PBEsol run on AlPdTe4 [C2/m], -1.6% (001) biaxial strain finished: D(E) averaged from about 0.2 eV below to about 0.2 eV above E_F = 0.452 states/eV per atom, total energy per atom referenced to zero strain = 4.114 meV per atom, average in-plane normal stress (+ tensile, − compressive) = -1.674 GPa
HSE06 run on ordered CsCdBr0.5Cl2.5 [Cm] finished: computed minimum direct band gap = 4.351 eV
optB88-vdW run on NbGaBa2O6 [Fm-3m], -1.5% (111) biaxial strain finished: total energy per atom referenced to zero strain = 6.960 meV per atom, average in-plane normal stress (+ tensile, − compressive) = -5.374 GPa
r2SCAN run on Ni2Nb3 [I4/mmm] finished: D_calc = 8.717 g/cc, mean nearest-neighbour distance = 2.658 Å, lattice parameter a = 3.204 Å, cell length c = 14.70 Å, Ni-site bond length averaged over the 14 nearest neighbours = 2.816 Å
HSE06 run on Sn2HfSc3N2 [P3m1] finished: D(E) averaged from about 0.2 eV below to about 0.2 eV above E_F = 0.293 states/eV per atom
HSEsol run on HfTi5W2Zn4 [I4/mmm] finished: cell volume per atom = 16 Å^3/atom
r2SCAN run on Hg3Sc6CdMg2 [Cmmm] finished: cell volume per atom = 22 Å^3/atom
HSE06 run on RaSrSTe [R3m] (remark: doubtful: it includes the strain energy of another functional's geometry) finished: ΔH_f = -2.0 eV per atom